transition-state theory on r2SCAN+rVV10 predicts that the reaction HfCl4 → HfCl3* + Cl* at a full inhibitor layer of (dimethylamino)trimethylsilane (bound by SiMe3(NMe2) → SiC5H14N* + ½ H2; 2.0 per nm²) on bare (100) face of copper (1.01 nm² cell, gas at 10 Pa) (remark: not checked against measurements; from a constrained structure, not a true saddle; the inhibitors move aside, over an unknown barrier; the product can fall back, so it assumes a further step that takes 1 s; the top may be a constrained point on the way into the layer; with estimated vibrations) has a log10(r_net / s⁻¹) per site at 150 °C, competing reactions neglected of -0.3, a log10(r_net / s⁻¹) per site at 250 °C, competing reactions neglected of -2.5 and a log10(r_net / s⁻¹) per site at 350 °C, competing reactions neglected of -4.0.

HSE06 on r2SCAN+rVV10 geometries gives TiO2 (anatase, 8 f.u. cell, 1 Hf in place of Ti) ((101) film at -2% biaxial strain, space group Cm) (remark: not checked against measurements) a calculated band-gap energy of 3.77 eV.

ωB97M-V//ωB97X-D3(BJ) gives the gas-phase dissociative ionization e⁻ + SiMeI2 → SiI2 + CH3⁺ + 2 e⁻ (remark: not checked against measurements) a thermochemical threshold at 0 K of 11.78 eV.

LDA on r2SCAN+rVV10 geometries gives (0001)-oriented wurtzite GaN between shorted (111)-oriented copper electrodes (8 cation planes thick, fcc Cu strained to fit the film, abrupt single-domain model) (remark: not checked against measurements) a normal component of the electric field within the film (negative if directed against the polarisation) of 0.3 MV/cm.

r2SCAN + spin-orbit coupling + Boltzmann transport with a constant mean free path gives BiReO4 in Cmcm (r2SCAN structure, axes a < c < b) (remark: the same calculation in r2SCAN missed its lab check; the mean Hall coefficient's sign depends on the scattering that is assumed; so anisotropic that a polycrystal's value can lie far from the mean; numerically unsure, as it hardly conducts in one direction) a Hall carrier density at 295 K from the absolute value of the average Hall coefficient of 1.65 ×10²² cm⁻³.

rev-vdW-DF2 predicts that the reaction of Ru(acac)2* with O* to form Ru(CH3C(O)CHC(CH2)O)(acac)* and OH* on the Ru(10-11) surface (acac: acetylacetonate) (remark: this method missed its lab check) has an activation energy Ea (reference: reactants adsorbed separately) of 1.12 eV.

ωB97X-D3(BJ) gives the transition state of the gas-phase oxidative addition Ru(CO)4 + SiH2Cl2 → Ru(SiH2Cl)Cl(CO)4 (singlet path) an absolute value of the imaginary frequency of 134 1/cm and a net charge of the first reactant fragment from Hirshfeld population analysis of 0.21 e.

r²SCAN gives a Ga atom (bonded to 5 O; 3.61 Å from the defect) at an O vacancy (charge 0; the missing O was bonded to 1 In and 3 Ga; nearest metals In at 1.8 Å, Ga at 1.9 Å, Ga at 2.3 Å, Ga at 2.3 Å and Ga at 3.2 Å) in amorphous InGaO_x (In/Ga = 1/2) (remark: such values missed their lab check; a learned potential made the glass) a nuclear quadrupole coupling constant C_Q of ⁷¹Ga of -18.8 MHz and an EFG tensor asymmetry of 0.19.

r2SCAN+rVV10 predicts that a perovskite cell of 4 SrTiO3 units with 1 of its titanium atoms replaced by hafnium ((001) film at +2% biaxial strain, space group P1, pseudocubic axes a ≤ b) (remark: not checked against measurements; for one orientation of the dopants) has a lattice constant a of 4.025 Å, a cell length b of 4.025 Å, a lattice parameter c of 3.893 Å, a V_cell/Z of 63.06 Å3, a mean bridging-anion bond angle between neighbouring octahedra of 166.0 deg and a largest deviation of α, β or γ from 90° of 0.1 deg.

r²SCAN predicts that a Ga atom (bonded to 4 O; 3.95 Å from the defect) at an O vacancy holding one H (charge +1; as H on metal; the missing O was bonded to 2 In, 1 Ga and 1 Zn; nearest metals Ga at 2.0 Å, In at 2.3 Å, Zn at 2.3 Å, In at 2.4 Å and Zn at 3.3 Å) in amorphous InGaZnO4 (remark: not checked against measurements; a learned potential made the glass; without the cell's charged background, about 0.2 eV higher per unit of positive charge; with the core hole its sign may differ) has a Ga 1s binding energy shift in the initial-state approximation, relative to the Ga mean in the pristine film of 0.17 eV and a Ga 1s binding energy shift in the initial-state approximation, relative to the same atom without the defect of 0.10 eV.

LC-ωPBE-D3(BJ)/SMD//B3LYP-D4 with no outer waters predicts that the aqueous conversion of [Ba(C2H6O7P2)(H2O)6] (distorted capped square antiprismatic, singlet, ligand bound by 1 alcohol OH and 2 phosphoryl O, protonated at coordinated alcohol O and phosphoryl O ×2) to [Ba(C2H6O7P2)(H2O)5] (dodecahedral, singlet, ligand bound by 1 alcohol OH and 2 phosphoryl O, protonated at coordinated alcohol O and phosphoryl O ×2) (balanced by liquid water; ligand, in any protonation state: 1-hydroxyethane-1,1-diphosphonate) (remark: not checked against measurements) has a standard-state Gibbs free energy change (25 °C) of -3.1 kJ mol⁻¹.

HSE predicts that the complex formed by the C interstitial and the N interstitial in Si (in its lowest form at each charge) has a formation energy change ΔE_form of the defect in charge state 0 for a -1.5% hydrostatic change in cell volume of 157 meV, a formation energy change ΔE_form of the defect in charge state 0 for a +1.5% hydrostatic change in cell volume of -151 meV, a change in defect formation energy at -2% biaxial strain in the (001) plane, most favorable orientation, charge state 0 of -106 meV, a change in defect formation energy at +2% biaxial strain in the (001) plane, most favorable orientation, charge state 0 of -436 meV, a ΔE_form (-1% strain, uniaxial stress ∥ [110], q = 0, most stable orientation) of -40 meV and a ΔE_form (+1% strain, uniaxial stress ∥ [110], q = 0, most stable orientation) of -172 meV.

r2SCAN+rVV10//rev-vdW-DF2 gives the reaction CH2C(O)O* + O* → CHC(O)O* + OH* on Rh(211) (remark: the same calculation in rev-vdW-DF2 missed its lab check; the slab's lower magnetic state isn't used) an activation energy Ea (reference: reactants adsorbed separately) of 1.41 eV.

optB88-vdW//r2SCAN+rVV10 predicts that the reaction [C2H6N]* + Mo(PhEt)2 → [C2H6N]Mo(PhEt)* + PhEt (Mo(PhEt)2 = bis(ethylbenzene)molybdenum) at a full inhibitor layer of bis(dimethylamino)dimethylsilane (bound by SiMe2(NMe2)2 → SiC4H12N* + C2H6N*; 1.1 per nm²), less one molecule per cell, on bare TiN(100) (1.78 nm² cell) (remark: not checked against measurements; a structure isn't fully relaxed; the separated products may be too high) has a reaction energy from the separated reactants to the separated products of -0.72 eV.

harmonic transition-state theory on RPBE//rev-vdW-DF2 gives the elementary step CNH* + * → CN* + H* on Mo(111) a base-10 logarithm of the forward reaction rate constant in s⁻¹ at 200 °C of 4.3, a base-10 logarithm of the forward reaction rate constant in s⁻¹ at 300 °C of 5.9, a base-10 logarithm of the forward reaction rate constant in s⁻¹ at 400 °C of 7.0 and a log10 of the reverse rate constant in s⁻¹ at 300 °C, per site at unit coverages of -0.5.

r2SCAN+rVV10 predicts that the reaction Co(CH3)2* → Co vacancy + Co(CH3)2(g) at a top Co atom (originally bonded to 5 Cl) on CoCl2 surface with (10-14) orientation (1.49 nm² cell) (remark: not checked against measurements; its electronic state is in doubt) has an E_des(etch product) of 2.32 eV.